{"formula": "Pca2₁ ZrO₂ with Y on 6.25% and Nb on 6.25% of the cation sites", "case": "clamped to the polar phase's (001) plane at +2% biaxial strain, in its own lowest orientation, one quasi-random Zr28Y2Nb2O64 cell", "xc": "r²SCAN+rVV10", "effective coordination number of Y": 6.7, "average bond length of Y [Å]": 2.277, "effective coordination number of Zr": 6.5, "average bond length of Zr [Å]": 2.152, "effective coordination number of Nb": 6.0, "average bond length of Nb [Å]": 2.033}
{"formula": "tetragonal HfO₂:Y,Mo (P42/nmc, 12.5% Y and 6.25% Mo relative to all cations)", "case": "stress-free, one quasi-random Hf26Y4Mo2O64 cell", "xc": "r²SCAN+rVV10", "remark": "the tetragonal cell is distorted, and is tetragonal only on average", "effective coordination number of Y": 7.6, "average bond length of Y [Å]": 2.305, "effective coordination number of Hf": 6.7, "average bond length of Hf [Å]": 2.141, "effective coordination number of Mo": 4.5, "average bond length of Mo [Å]": 1.833}